Calculated properties

At the r2SCAN meta-GGA level, Hf4GeP7 (Pm) shows a formation energy of -0.96 eV/atom.

According to r2SCAN meta-GGA, TaAl (Cmcm) has a formation energy of -0.25 eV/atom. In experiments on TaAl (phase not stated), the formation enthalpy is -19.2 kcal/mol (298 K).

According to r²SCAN+U, NiTiF6 (Fm-3m, no. 225) has a formation energy of -3.14 eV/atom.

At the r2SCAN meta-GGA level, Sr2NiAu (Amm2) shows a formation energy of -0.36 eV/atom.

According to r2SCAN meta-GGA, lithium tetrahydroborate phase III has a formation energy of -0.35 eV/atom. In the lab, LiBH4 (Pnma) shows a formation enthalpy of -190.8 kJ/mol, or -0.3296 eV/atom (298 K).

At the r²SCAN+rVV10 level, C8H10CdK2N2 (C2/c, no. 15) shows a formation energy of 0.14 eV/atom.

At the r2SCAN meta-GGA level, BaMgPdZn (R3m, no. 160) shows a formation energy of -0.44 eV/atom.

According to r²SCAN+U, KSrFeCmO6 (F-43m, no. 216) has a formation energy of -2.26 eV/atom.

According to r2SCAN meta-GGA, MgRuBi (I4/mmm, no. 139) has a formation energy of -0.14 eV/atom.

At the r2SCAN meta-GGA level, CsAg(SeO4)2 (C2/m, no. 12) shows a formation energy of -0.78 eV/atom.

At the r²SCAN+rVV10 level, Ag2WS4 (silver tungsten sulfide) (P-42m, no. 111) shows a formation energy of -0.32 eV/atom.

According to r2SCAN meta-GGA, LaAu2ZnSi (I-4m2, no. 119) has a formation energy of -0.64 eV/atom.

At the r²SCAN+rVV10 level, La5RhSb2 (Pnma) shows a formation energy of -1.04 eV/atom.

According to r²SCAN+rVV10, KAgMg2Cl6 (C2/c, no. 15) has a formation energy of -1.84 eV/atom.

At the r2SCAN meta-GGA level, LaCrO4Cl (C2/m, no. 12) shows a formation energy of -2.57 eV/atom.

At the r2SCAN meta-GGA level, La2Ni4Ge3As (P4mm, no. 99) shows a formation energy of -0.76 eV/atom.